CaPdSeO6 (space group P312, #149) | r²SCAN | distance to the next valence band: 0.03 eV
C6H12Cl6N8O2P6 (space group P-1, #2) | r2SCAN+rVV10 | distance to the next valence band: 0.00 eV